Calculated properties

Nd$_{2}$Si$_{3}$Zn (space group Imm2); DFT (r2SCAN); density: 5.88 g/cm³; energy above competing phases: -19 meV/atom; states at Fermi level: 0.17 per eV per atom
orthorhombic perovskite O$_{3}$ScY; r²SCAN+rVV10; density: 4.97 g/cm³; energy above competing phases: 3 meV/atom; cohesive energy: 7.32 eV/atom [experimental value: density = 4.931 g/cm³ (perovskite, from unit-cell volume)]
α-Hf$_{2}$O$_{9}$P$_{2}$; DFT (r2SCAN); density: 5.51 g/cm³; energy above competing phases: -23 meV/atom; cohesive energy: 6.59 eV/atom
zircon-type GeO$_{4}$Th; DFT (r2SCAN); density: 7.07 g/cm³; energy above competing phases: -4 meV/atom; cohesive energy: 6.51 eV/atom [experimental value: density = 7.16 g/cm³ (zircon (β), X-ray density)]
HfN$_{3}$Sc$_{2}$ (space group P-3m1); DFT (r2SCAN); density: 7.52 g/cm³; energy above competing phases: 13 meV/atom; cohesive energy: 6.96 eV/atom; states at Fermi level: 0.17 per eV per atom
Ba$_{5}$OS$_{4}$ (space group I4); rev-vdW-DF2; density: 4.55 g/cm³; energy above competing phases: 56 meV/atom
HfN$_{2}$Zr (space group P6$_{3}$/mmc); DFT (r2SCAN); density: 10.40 g/cm³; energy above competing phases: -34 meV/atom; cohesive energy: 7.38 eV/atom; states at Fermi level: 0.06 per eV per atom
Na2TlCl3 (space group Pmc21); optB86b-vdW; density: 3.88 g/cm³; energy above competing phases: 51 meV/atom
O$_{9}$Sr$_{2}$V$_{3}$ (space group Cc); r²SCAN+U; density: 4.23 g/cm³; energy above competing phases: -6 meV/atom
N$_{2}$O$_{3}$Zr$_{8}$ (space group R-3m); DFT (r2SCAN); density: 6.97 g/cm³; energy above competing phases: 160 meV/atom; cohesive energy: 6.71 eV/atom; states at Fermi level: 0.43 per eV per atom
Cu$_{2}$Rb$_{2}$SnTe$_{4}$ (space group Fmm2); DFT (r2SCAN); density: 5.40 g/cm³; energy above competing phases: 30 meV/atom; cohesive energy: 2.97 eV/atom
Sc4Mg3Fe (space group P4/mmm); DFT (r2SCAN); density: 2.95 g/cm³; energy above competing phases: 37 meV/atom; cohesive energy: 3.26 eV/atom; states at Fermi level: 0.78 per eV per atom